Simulation summary

Within Stillinger-Weber (force field), HgZn2SeTe2 (P3m1) is found to have a mean atomic volume of 27.9 Å³ per atom.

C4SiSn3 (P-43m, no. 215) ((001) plane strained biaxially by -0.75%) was studied in PBEsol, where its strain energy equals 1.361 meV per atom and its direction-averaged in-plane stress σip (positive for tension) equals -1.967 GPa.

Within PBE, MgSSe2Sn2 (P-3m1, no. 164) is found to have a C44 of 35.82 GPa, a ν (Hill average) of 0.281, a polycrystalline longitudinal sound velocity of 4.256 km/s, an isotropic aggregate VS of 2.347 km/s and a θD^el of 267.1 K.

Within PBEsol, I2Li4Se2Sr (P4/mmm, no. 123) (uniaxial [110] strain of +2%) is found to have a hole conductivity effective mass (directional harmonic mean) of 0.666 m0, a strain energy of 1.384 meV per atom and a tension-positive uniaxial stress of 0.813 GPa.

TlGa2P3 (thallium gallium phosphide) (I-4m2, no. 119) was studied in PBE, where its D_calc equals 5.222 g/cc, its average nearest-neighbor distance ⟨dNN⟩ equals 2.436 Å, its cell parameter a equals 4.014 Å, its lattice parameter c equals 17.24 Å and its mean Ga-site bond distance (CN = 4) equals 2.408 Å.

the Ag-Cu-Sn compound Ag5CuSn2 (Pm, no. 6) was studied in PBEsol, where its cell parameter a equals 5.046 Å, its lattice parameter b equals 4.705 Å, its lattice parameter c equals 5.892 Å, its D_calc equals 9.977 g/cc, its average nearest-neighbor distance ⟨dNN⟩ equals 2.849 Å and its conventional-cell β equals 90.34 degrees.

HfV2O6 (C222) (no spin) was studied in PBE, where its cell parameter a equals 5.601 Å, its lattice parameter b equals 10.34 Å, its lattice parameter c equals 6.398 Å, its D_calc equals 3.374 g/cc and its average nearest-neighbor distance ⟨dNN⟩ equals 1.796 Å.

GeMgO6SnZn (R3, no. 146) was studied in PBEsol, where its hole conductivity effective mass (directional harmonic mean) equals 2.341 m0.